First-principles data

| compound | symmetry | case | method | density of states within about 0.4 eV of the Fermi level [states/eV per atom] |
|---|---|---|---|---|
| LaMnAl11 | P-1 | Zn substituting for Al (next to 10 Al), 1 in 22 | r2SCAN meta-GGA | 0.430 |
| LiIrGa2 | Fm-3m | neutral gallium antisite on the iridium site, 32-atom cell | r2SCAN meta-GGA | 0.320 |